Computed values

Within PET-MAD-S 1.6 (machine-learned potential), orthorhombic CuGaCd (space group Pmmm, #47) (-1.5% (001) biaxial strain) is found to have a volume of 17.6 Å³/atom.

orthorhombic HfSi$_2$O$_6$ (space group C222, #21) (at the lattice parameters of TiSi$_2$O$_6$) was studied in DFT (PBEsol) (remark: without LO-TO splitting), where its top optical phonon equals 1239 cm-1.

Within WC, a two-dimensional (2D) nanosheet of tungsten(IV) telluride is found to have a hole mass (harmonic mean over directions) of 0.423 m_e.

Within DFT (PBEsol), hexagonal ordered Ge$_{1.5}$Si$_{1.5}$N$_4$ (space group P$\bar{6}$, #174) (uniaxial [0001] strain of +0.5%) is found to have a static permittivity of 9.2.

hexagonal CuIr (space group P$\bar{6}$m2, #187) was studied in DFT (PBEsol) (remark: doubtful), where its density of states within about 0.2 eV of the Fermi level equals 1.224 states/eV per atom and its Drude plasma energy (along c) equals 4.482 eV.

hexagonal GeMgSeTe (space group P$\bar{6}$m2, #187) was studied in rev-vdW-DF2, where its energy of formation equals -0.41 eV/atom.

Ca2SnO4 (space group Pbam) (-1% uniaxial strain along [001]) was studied in PET-MAD-S 1.6+D3(BJ) (machine-learned potential) (remark: without LO-TO splitting), where its top optical phonon equals 613 cm-1.

orthorhombic GaAl$_2$Sb$_3$ (space group Imm2, #44) was studied in DFT (PBE) (remark: doubtful: it includes the strain energy of another functional's geometry), where its energy of formation equals -0.17 eV/atom.

Within DFT (PBEsol), Ge4SSe2Te (space group Pm) (+1% biaxial strain in the (001) plane) (remark: doubtful) is found to have a mean electron mass of 0.22 m_e.

monoclinic Ta$_6$CAsN$_4$ (space group Pm, #6) (+3% strain along the [100] axis, no transverse cell relaxation) was studied in DFT (PBE), where its mean distance to the nearest neighbour equals 2.145 Å, its shortest distance from Ta to its first shell of neighbours equals 2.042 Å and its longest distance from Ta to its first shell of neighbours equals 2.518 Å.

monoclinic ordered PbS$_{0.5}$Te$_{0.5}$ (space group C2/m, #12) (R$\bar{3}$m ordering) was studied in SevenNet-0 (machine-learned potential), where its volume equals 31.2 Å³/atom.

Al3B3N5P (space group Amm2) was studied in r²SCAN+D3(BJ), where its density of states within about 0.4 eV of the Fermi level equals 0.088 states/eV per atom.